Simulation summary

r2SCAN+D3(BJ) gives InSbS3 (C2/m) (+1% biaxial strain in the (100) plane) a computed min. direct gap of 1.453 eV.
r²SCAN gives Mg3RbCs2H9 (R-3m, no. 166) a unit-cell parameter a of 6.148 Å, a c-axis length of 22.18 Å, a ρ of 2.974 g/cm^3 and an average distance from each atom to its closest neighbor of 2.217 Å.
SevenNet-l3i5 (machine-learned potential) gives Al4Ga3InLa2 (Amm2, no. 38) (+0.8% uniaxial deformation along [001]) a total energy per atom referenced to zero strain of 0.224 meV per atom and a tension-positive uniaxial stress of 0.414 GPa.
HSE06 gives YScOSe2 (P4/nmm) a volume of 20.6 Å³/atom.
r²SCAN gives BaTe (Pm-3m, no. 221) (biaxial ε_∥ = -1%, (001) plane) a ρ of 5.868 g/cm^3, an average distance from each atom to its closest neighbor of 3.652 Å, a minimum first-shell distance around Te of 3.652 Å, a distance from Te to its farthest first-shell neighbor of 3.652 Å and an out-of-plane strain ε_⊥ for the (001) orientation of 0.218 %. Experiment gives unstrained BaTe (Fm-3m) a density of 5.13 g/cm³ (298 K).
MACE-MPA-0 (machine-learned potential) gives InGaAlSb3 (Cc) a highest Gamma-point phonon wavenumber of the calculated cell of 288.4 cm^-1.
SCAN predicts that ZnRhIr2 (I-4m2, no. 119) has a DOS within ~0.2 eV of E_F of 0.553 states/eV per atom and an average electron speed at the Fermi level of 4.507 10⁵ m/s.
BEEF-vdW gives Hg4SSeTe2 (I-42m, no. 121) (uniaxial [110] strain of +2.4%, laterally clamped) (remark: without LO-TO splitting) a highest-frequency Γ mode without LO–TO splitting of 193 cm^-1.